Task: estimate the r2SCAN result for KOs2B2 (space group I4/mmm).
Answer: ΔHf 0.0 eV per atom